DFT results

Within r2SCAN, Ca4Co4BCSi2 (C2/m) is found to have a mean C–neighbor distance (2 nearest neighbors) of 1.735 Å and a mean B–neighbor distance (2 nearest neighbors) of 1.826 Å.